DFT results

cobalt chloride [P-3m1] / HSEsol / net moment 1.00 μB/atom
TaTiO4 [Cmmm] / vdW-DF-C09 / net moment 0.11 μB/atom